Simulation summary

We ran PET-OMat-S (machine-learned potential) on trigonal Ba2CaMg6Sb6 (P-31m) and found that its G_H is 23.65 GPa, its aggregate Young's modulus Y (VRH) is 58.43 GPa, its maximum zone-centre vibrational frequency of the computational cell is 241.3 cm^-1, its enthalpy of mixing ΔH_mix from the P-3m1 end members CaMg2Sb2 and BaMg2Sb2 is 14.29 meV/atom, its isotropic Poisson ratio (VRH) is 0.235 and its polycrystalline longitudinal sound velocity is 4.062 km/s.